First-principles data

Within LDA, MnNbAl in P6₃/mmc, #194 (using the TiNbAl cell parameters) is found to have a spin polarization P close to the Fermi level of -16.13 % and a largest atomic spin magnetic moment of 2.596 Bohr magnetons.
BaSn₂F₆ in Immm, #71 was studied in DD-r2SCANH, where its computed minimum direct band gap equals 6.335 eV.
Within HSE06+D3(BJ), ZrTi₂Se₆ in R3̄, #148 (+4.5% (0001) biaxial strain, out-of-plane dimension fixed) is found to have a computed minimum direct band gap of 0.689 eV, a strain energy of 40.18 meV atom⁻¹ and an average in-plane stress (tensile positive) of 6.124 GPa.
Within PBEsol, Sr₃Ga₂SnSi in Imm2, #44 is found to have a minimum optical phonon frequency ω_min at the Γ point (imaginary modes negative) of 57.22 1/cm.
Cd₅Sn₃Se₈ in R3̄m, #166 (+1.5% (0001) biaxial strain) was studied in PBEsol (remark: without LO-TO splitting), where its highest Γ-point phonon frequency equals 150 1/cm.
tetra-auricupride (AuCu) (uniaxial ε_[001] = -2.4%, ε⊥ = 0) was studied in N12 (remark: without LO-TO splitting), where its highest Γ-point phonon frequency equals 210 1/cm.
Within MS-PBEl, BaCu₄As₂ in Cmmm, #65 (+2.4% (100) biaxial strain) is found to have a density of states within about 0.2 eV of the Fermi energy of 0.354 states/eV per atom.
RbMgRhCl₆ in P312, #149 was studied in PET-OMAD-S (machine-learned potential), where its mean atomic volume equals 27 Å3/atom.
NiIn₂ in Fm3̄m, #225 (+2% (001) biaxial strain) was studied in WC, where its mean atomic volume equals 20 Å3/atom.
Within PBEsol, CaPb₃F₈ in Pm3̄m, #221 is found to have an optical birefringence (extraordinary minus ordinary) of 0.000.
LiN3 in R-3m was studied in r2SCAN, where its computed minimum direct band gap equals 4.546 eV.
MgZnInSn in P3m1, #156 was studied in optB86b-vdW, where its formation energy equals 0.0 eV atom⁻¹.
Within r2SCAN, Sn₂Ge₂S₃Se in Cm, #8 (-2% (001) biaxial strain) (remark: doubtful: it relaxed to a cell whose proportions differ from the given one's by over 8%; without LO-TO splitting) is found to have a highest Γ-point phonon frequency of 249 1/cm.
Within MN15-L, V in Im-3m is found to have a density of states within about 0.4 eV of the Fermi energy of 1.545 states/eV per atom.
Within PBEsol+DMFT, Sc₂NiAs in Amm2, #38 (-2% (001) biaxial strain) is found to have a computed bandgap energy of 0.0 eV.
Sc₂TaAsO₈ in Cmmm, #65 was studied in PBEsol, where its polycrystalline transverse sound velocity equals 4.142 km/s and its Debye temperature from elastic constants equals 615.4 K.
Within r2SCAN, MgZn₂SSe₂ in Cm, #8 (remark: without LO-TO splitting) is found to have a highest Γ-point phonon frequency of 340 1/cm.
Ca₂MnO₃ in Immm, #71 was studied in r2SCAN, where its mean atomic volume equals 13 Å3/atom.
Ba₂GaSbO₆ in Fm3̄m, #225 was studied in HSE06, where its computed bandgap energy equals 2.2 eV.
VAu₃ in R3̄m, #166 was studied in PBEsol, where its mean atomic volume equals 17 Å3/atom.
Within MS0, Ru₅RhAl₆ in P4/mmm, #123 (remark: doubtful: it includes the strain energy of another functional's geometry) is found to have a formation energy of -0.8 eV atom⁻¹.
Within HSE06, WSnO4 in Pnna (+1.5% biaxial strain in the (001) plane) (remark: doubtful: two programs disagree under PBEsol) is found to have a computed bandgap energy of 2.5 eV. Experiment gives unstrained WSnO4 (α (orthorhombic), Pnna) a band gap of 1.7 eV (indirect, approximate).
Mg₃CdO₂S₂ in C2, #5 was studied in PBEsol, where its minimum optical phonon frequency ω_min at the Γ point (imaginary modes negative) equals 91.80 1/cm, its average ε∞ equals 4.594 and its static refractive index n(0) averaged over directions equals 2.143.
Within r2SCAN, Ba2CaSnSeS3 in Pm (remark: doubtful: the cell and its end members may not have kept one structure) is found to have a mixing energy relative to Ba₂CaSnSe₄ and Ba₂CaSnS₄ in the P2/m structure of 5.891 meV atom⁻¹.